Computed values

Calculations on a Sb-for-Te substitution (site 3 of 4) in trigonal Cd₂ZnSeTe₂ [P3m1] (1 of 16 replaced) with vdW-DF (remark: doubtful: the moment doesn't fit the electron count, so bands are partly filled on this k-mesh) yield a net spin moment of the cell of 0.556 μB and a largest spin moment on one atom of 0.209 μB.

Calculations on Ge substituting for Se in 1T-VSe2 [P-3m1] (1 in 18) with HSE06+D3(BJ) (remark: doubtful) yield a net spin moment of the cell of 6.314 μB and a largest spin moment on one atom of 1.723 μB.

Calculations on Ba substituting for Y in M-YTaO4 [C2/c] (1 in 4) with WC yield a net spin moment of the cell of 1 μB and a largest spin moment on one atom of 0.418 μB.

With vdW-DF2, we obtain for the neutral Al vacancy (site 4 of 4) in monoclinic SrAl₆HfO₁₂ [C2] (simulation box of 40 atoms) a net spin moment of the cell of 3 μB and a largest spin moment on one atom of 0.392 μB.